Relaxed structures from a DFT study of a free-standing (101) film of 8 cation layers cut from polar orthorhombic (Pca21) ZrO2; polar axis c, with 1 × (O replaced by NH) on each face per 37 Å² cell

They can include metastable forms, forms that only their symmetry keeps from distorting, and reference structures, such as a clean host or a free molecule. Many lattices were held, and may come from another functional. Learned potentials proposed many of the starting structures, and made any amorphous part.

A film (2 H, 2 N, 30 O and 16 Zr atoms), relaxed in r2SCAN+rVV10:
50
Lattice="5.0622 0 0 0 7.3253 0 0 0 28.8" pbc="T T F"
H 2.842 2.277 6.995
N 2.167 2.035 7.721
O 4.558 3.015 7.794
O 2.398 5.729 7.935
Zr 1.391 0.146 8.239
Zr 1.048 4.072 8.296
O 5.009 5.943 8.321
Zr 3.679 2.198 9.478
O 0.308 1.056 9.692
O 2.69 0.205 9.803
O 2.454 3.921 9.787
Zr 3.673 5.639 9.827
O 5.008 3.927 10.159
O 4.797 6.429 11.393
O 2.784 2.103 11.483
Zr 1.334 0.347 11.609
O 2.397 5.639 11.652
Zr 1.439 3.728 11.766
O 0.335 2.029 12.271
O 2.444 0.268 13.329
O 0.324 4.557 13.299
Zr 3.766 5.771 13.325
O 2.73 3.725 13.493
Zr 3.781 1.88 13.579
O 4.907 0.066 13.984
O 2.736 5.718 15.108
O 4.864 2.632 15.157
Zr 1.404 3.873 15.204
O 2.451 1.821 15.347
Zr 1.38 0.001 15.423
O 0.324 5.507 15.937
O 2.512 3.826 16.912
O 0.3 0.719 17.033
Zr 3.737 1.991 17.09
Zr 3.798 5.414 17.243
O 2.713 7.221 17.16
O 4.878 3.617 17.844
Zr 1.431 0.068 18.873
N 2.666 1.88 18.871
O 2.368 5.339 19.001
O 4.727 6.231 18.951
Zr 1.32 3.524 19.291
O 0.276 1.66 19.789
Zr 3.731 5.463 20.642
Zr 3.587 1.641 20.693
O 2.341 7.29 20.733
O 0.267 4.355 20.783
O 2.82 3.512 21.002
O 4.568 7.136 21.746
H 0.474 7.128 21.805
